DFT results

- CuTlAl (Fmmm): PBE average DOS within approximately ±0.2 eV of the Fermi level 0.411 states/eV per atom
- As3HgKO6 (R3, No. 146): PBEsol (remark: doubtful) mh* (harmonic average over directions) 0.962 m₀